DFT results

r2SCAN predicts that an O atom (of a hydroxyl; neighbours Zn at 2.01 Å (which has 4 O), In at 2.26 Å (6 O), In at 2.29 Å (3 O); H at 0.972 Å; 0.97 Å from the defect) at interstitial H (charge -1; as a hydroxyl; nearest metals Zn at 2.4 Å, Ga at 2.6 Å, In at 2.6 Å, In at 2.7 Å and Ga at 2.9 Å) in amorphous InGaZnO4 with a low mass density of 5.24 g cm⁻³ (remark: such values missed their lab check; a learned potential made the glass; metals trap two of the electrons, and in HSE06 such forms are almost never as stable as charge +1) has a quadrupole coupling C_Q of ¹⁷O of -6.15 MHz and a field-gradient asymmetry η of 0.43.